{"compound": "scandium palladium aluminum silicide (Sc3Pd2Al3Si)", "space_group": "No. 189", "system": "(10-10) surface plane, 18.4 Å film", "method": "HSE06 hybrid DFT", "remark": "doubtful: it includes the strain energy of another functional's geometry", "surface energy [J/m2]": 1.59}
{"compound": "intermetallic HfNb2Mo", "space_group": "No. 216", "system": "Sc atom occupying a Hf lattice site (Sc_Hf), 1 in 8", "method": "HSE06 hybrid DFT", "density of states within about 0.4 eV of the Fermi level [states/eV per atom]": 1.172}
{"compound": "intermetallic Pd5Cu4", "space_group": "No. 139", "method": "DFT (PBEsol)", "volume [Å³/atom]": 13.2}
{"compound": "intermetallic TiPd4", "space_group": "No. 87", "system": "(110) surface plane, 8.7 Å film", "method": "vdW-DF-cx", "density of states within about 0.2 eV of the Fermi level [states/eV per atom]": 0.742}
{"compound": "RhGaSe3", "system": "Zn substituting for Ga in a sheet, 1 in 4", "method": "DFT (PBEsol)", "remark": "doubtful", "work function [eV]": 5.49}
{"compound": "Au2In2SnSb", "space_group": "P-4m2", "method": "HSE06 hybrid DFT", "density of states within about 0.4 eV of the Fermi level [states/eV per atom]": 0.349}
{"compound": "Ge4Sn4SeSTe6", "space_group": "No. 107", "method": "r2SCAN meta-GGA", "volume [Å³/atom]": 28.6}
{"compound": "monoclinic Ga2S3", "space_group": "No. 9", "system": "Sb atom occupying a S lattice site (Sb_S) (site 1 of 3), 1 in 24", "method": "r²SCAN+D4", "substitution energy [eV]": 2.56}
{"compound": "indium gallium aluminum nitride (InGa3Al2N6)", "space_group": "No. 5", "system": "(100) surface plane, 9.6 Å film", "method": "PET-OMAD-S (machine-learned potential)", "surface energy [J/m2]": 1.99}
{"compound": "α-quartz SiO2", "system": "Nb atom occupying a Si lattice site (Nb_Si), 1 in 9", "method": "r²SCAN0", "remark": "doubtful: differences from other cells or methods may come from unequal k-meshes, smearings or other settings", "largest spin moment on one atom [μB]": 0.724}
{"compound": "strontium zinc oxide (Sr2Zn3O5)", "system": "(010) slab, about 8 Å thick (on the ordered crystal's own axes)", "method": "HSE06 hybrid DFT", "theoretical band gap [eV]": 2.93}
{"compound": "scandium bismuth sulfide (ScBi3S6)", "space_group": "No. 11", "system": "(010) surface plane, 7.7 Å film", "method": "HSEsol+SOC", "theoretical smallest direct gap [eV]": 1.541}
{"compound": "intermetallic Pt4Ni5", "system": "(100) slab, about 8 Å thick ({110} on the underlying cubic axes), with Fe for the outermost Ni", "method": "HSEsol", "remark": "doubtful: the cells may be in different spin or electronic states, so their differences needn't come from the stated change", "density of states within about 0.2 eV of the Fermi level [states/eV per atom]": 0.357, "spin polarisation near the Fermi level [%]": -26.43, "largest spin moment on one atom [μB]": 3.559}
{"compound": "ordered In0.5Ga0.5S", "space_group": "No. 11", "method": "r²SCAN+rVV10", "theoretical smallest direct gap [eV]": 1.455}
{"compound": "baddeleyite (ZrO2)", "system": "Rh atom occupying a Zr lattice site (Rh_Zr), 1 in 8", "method": "r2SCAN meta-GGA", "net spin moment of the cell [μB]": 0.998, "largest spin moment on one atom [μB]": 0.636}
{"compound": "Cu2InAlS3Se", "space_group": "P1", "system": "Hg substituting for Cu (site 1 of 2), 1 in 8", "method": "HSE06 hybrid DFT", "theoretical widest gap near the Fermi level [eV]": 1.321, "theoretical gap between filled and empty levels [eV]": 0.000}
{"compound": "M-type LuTaO4", "space_group": "C2/c", "system": "Pd substituting for Lu, 1 in 4", "method": "DFT (PBEsol)", "net spin moment of the cell [μB]": 1, "largest spin moment on one atom [μB]": 0.497}
{"compound": "R-Nb2O5", "system": "Si atom occupying an O lattice site (Si_O) (next to 2 Nb), 1 in 30", "method": "DFT (PBEsol)", "remark": "doubtful", "net spin moment of the cell [μB]": 0.147, "largest spin moment on one atom [μB]": 0.052}
{"compound": "intermetallic V6RuCo", "space_group": "No. 200", "system": "Ni atom occupying a Co lattice site (Ni_Co), 1 in 4", "method": "HSE06 hybrid DFT", "substitution energy [eV]": -0.49}
{"compound": "YSr2AsO6", "space_group": "No. 148", "system": "neutral interstitial Li (Li_i), 30-atom cell, from the pure elements", "method": "r²SCAN+D3(BJ)", "formation energy [eV]": 2.32}
{"compound": "sodium zirconium chloride (Na2ZrCl6)", "space_group": "No. 148", "system": "nanosheet, 3 layers", "method": "r²SCAN+D3(BJ)", "cleavage energy [J/m2]": 0.19}
{"compound": "Ga5In3P2As6", "space_group": "No. 1", "system": "neutral As on the P site (As_P) (site 1 of 2), 32-atom cell", "method": "HSE06 hybrid DFT", "theoretical widest gap near the Fermi level [eV]": 0.828, "theoretical gap between filled and empty levels [eV]": 0.828}
{"compound": "copper bismuth selenide (Cu3BiSe4)", "space_group": "No. 121", "method": "r2SCAN meta-GGA", "density of states within about 0.4 eV of the Fermi level [states/eV per atom]": 0.566}
{"compound": "rhenium silver fluoride (ReAgF6)", "space_group": "No. 148", "system": "Mn atom occupying a Re lattice site (Mn_Re), 1 in 4", "method": "r2SCAN meta-GGA", "density of states within about 0.4 eV of the Fermi level [states/eV per atom]": 0.320, "spin polarisation near the Fermi level [%]": 90.10, "net spin moment of the cell [μB]": 8, "largest spin moment on one atom [μB]": 2.625}
{"compound": "wurtzite AlN", "space_group": "P63mc", "system": "Na substituting for Al, 1 in 24", "method": "r²SCAN-L", "net spin moment of the cell [μB]": 2, "largest spin moment on one atom [μB]": 0.370}
{"compound": "AgCuNa4Cs2O4", "space_group": "No. 65", "method": "MS1", "median energy of the optical transitions [eV]": 5.934}
{"compound": "Sc4SiPS2", "system": "(100) slab, about 10 Å thick", "method": "r2SCAN meta-GGA", "remark": "doubtful", "density of states within about 0.2 eV of the Fermi level [states/eV per atom]": 0.257}
{"compound": "GeSi8C", "space_group": "R3m", "system": "(11-20) surface, 7.4 Å film", "method": "mBEEF", "work function [eV]": 5.28}
{"compound": "cesium silver tin chloride (CsAgSnCl6)", "space_group": "No. 149", "method": "r2SCAN meta-GGA", "theoretical band gap [eV]": 2.30}
{"compound": "intermetallic Fe3Al4", "space_group": "No. 139", "method": "HISS", "density of states within about 0.2 eV of the Fermi level [states/eV per atom]": 0.224, "spin polarisation near the Fermi level [%]": -6.82, "largest spin moment on one atom [μB]": 2.644}
{"compound": "intermetallic TiCu9", "space_group": "No. 12", "method": "MACE-MPA-0 (machine-learned potential)", "bulk modulus [GPa]": 134}
{"compound": "tantalum niobium germanide (TaNb2Ge2)", "space_group": "No. 127", "system": "(100) surface plane, 6.8 Å film", "method": "HSE06 hybrid DFT", "remark": "doubtful: it includes the strain energy of another functional's geometry", "surface energy [J/m2]": 2.40}